formula & symmetry & system & theory & remark & result \\
\hline
reaction AlF* → Al* + F* on Al-terminated D023-ZrAl3(110) & - & - & harmonic transition-state theory on r²SCAN+rVV10//rev-vdW-DF2 & the same calculation in rev-vdW-DF2 missed its lab check on barriers & log10 of the forward rate constant in s⁻¹ (200 °C) 7.8; log10 of the forward rate constant in s⁻¹ (300 °C) 8.6; log10 of the forward rate constant in s⁻¹ (400 °C) 9.2; log10 of the backward rate constant in s⁻¹ (300 °C, per site at unit coverages) 6.9; log10 of the reaction probability per collision from the gas (300 °C) 0.0 \\
amorphous GeSe with one added Mo atom & - & defect charge +2, EF at mid-gap, mean over cells (lowest-energy site in each) & r2SCAN & not checked against measurements; a learned potential made the glass & solution energy (against bulk Mo) 0.71 eV; solution energy (against a free Mo atom) -4.91 eV \\
alpha-quartz silicon dioxide & P3_221, No. 154 & K_i–Mg_Si, charge 0, spin 1/2, about C1 symmetry, nucleus: K with 9 O at 2.43 to 3.07 Å and 1 Mg at 2.78 Å, part of the defect, 4.28 Å from the atom with the most spin & PBEsol on HSE06 geometries & HSE06, which gave the structure, may spread the hole too far; the isotropic part lacks core polarization & isotropic ³⁹K hyperfine coupling a 2.21 MHz; axial ³⁹K hyperfine coupling b (A∥ = a + 2b) 0.94 MHz \\
C (carbon) & Fd-3m, No. 227 & interstitial carbon atom at the Frank partial dislocation bounding an extrinsic stacking fault, Burgers vector 1/3⟨111⟩, line along ⟨110⟩, fault plane (111), core structure: 5/7 ring, with every atom fourfold, one defect per 10.1 Å of line & r2SCAN & this method missed its lab check in Si & binding energy to the dislocation (positive if they attract, charge 0) 7.92 eV; binding energy to the dislocation (positive if they attract, charge +1) 8.17 eV; binding energy to the dislocation (positive if they attract, charge -1) 8.69 eV \\
Ti diffusion along the coincidence interface of Ru(0001) with two sheets of graphene & - & supercell with 13:16 surface unit cells, rotation angle 13.9°, in-plane strains in graphene of -1% and -1% & r²SCAN+rVV10 & the same calculation in r2SCAN missed its lab check; an idealized interface & segregation energy from its most stable site in bulk Ru (negative if bound) -0.93 eV \\
InGaZnO4 (IGZO) & P2/m, No. 10 & F_i–Hf_In, ordered cation arrangement, at the In site with 6 O nearest neighbours, mean distance 2.19 Å, net magnetization 0 μB in charge state +2 and 1 μB in charge state +1 & r2SCAN & the same atoms are lower as another defect; one charge would lose its carrier to a band; this method missed its lab check & transition level above valence band (+2/+1) -0.85 eV; transition level below conduction band (+2/+1) 2.64 eV \\
first transition state for Zn–Te bond cleavage in Zn(OH)(H2O)2-TeH (ZnTe cluster model) by H3PO4 in water & - & 3 further explicit waters, etchant at 1 mol/L, a path on which the metal first binds the new group; at this point: Zn-O forms & ωB97M-V/SMD//B3LYP-D4 & - & Zn-Te Wiberg bond order (bond to the leaving group) 0.45; intrinsic atomic orbital charge on the central Zn 1.43 e; intrinsic atomic orbital charge on the leaving Te -0.60 e; Zn-O Wiberg bond order (forming bond) 0.04 \\
Co(CO) on the Al-precovered (13.2 atoms nm⁻²), Al/Co-terminated CoAl(110) surface & - & slab cell with a surface area of 0.91 nm² & rev-vdW-DF2 & - & net Bader charge on the adsorbate -2.44 e; work function change on adsorption 0.25 eV; highest harmonic wavenumber of the adsorbate 1932 cm-1 \\
amorphous ZrO2 MIM capacitor with Pt(111) electrodes & - & O atom (bonded to 3 Zr at 2.02 to 2.52 Å; 4.4 Å into the amorphous ZrO2 from the electrode's outer plane) in a stack & r2SCAN & one small model of the interface & Bader charge of O (ground state) -1.28 e; gain of electrons on the atom with a core hole (in the bands within about 1 eV of the Fermi level) 0.00 \\
(0001) surface of α-Al2O3, hydroxylated with 15.3 bridging OH per nm² & - & reaction O-H* + TiCp(NMe2)3 → O-Ti(C5H5)(NMe2)2* + HNMe2 (first ligand exchange), A_cell = 1.37 nm² & rev-vdW-DF2//r²SCAN+rVV10 & r2SCAN+rVV10 missed its lab check on barriers; a lower path may exist & activation barrier (from the adsorbed state) 1.46 eV; transition-state energy (relative to the separated reactants) 0.57 eV; reverse barrier (from the adsorbed products) 0.11 eV \\
a Ge dangling bond (backed by three Ge) near the interface of GeO2 on Ge(001) & - & 0.9 Å into the Ge from interface 1, total charge 0, reaction: Ge• + HCl → Ge-Cl + H & HSE06 & one path at one site in one model; an end point may not be fully relaxed; may include a change elsewhere in the stack; not checked against measurements & forward barrier 1.55 eV; reverse barrier 0.32 eV; reaction energy (final less initial state) 1.23 eV \\
interstitial O in amorphous In-Ga oxide (In:Ga = 2:1) & - & at a site where it rests at charge 0 as a peroxide ion, with O bonded to In at 2.18 Å, In at 2.23 Å, In at 2.26 Å, and O bonded to In at 2.17 Å, In at 2.43 Å, In at 2.56 Å & HSE06 & a learned potential made the glass; not checked against measurements, and a related check on crystals missed; the RPA puts such levels lower in energy; one site in one model & transition level below conduction band (0/-2) 1.00 eV \\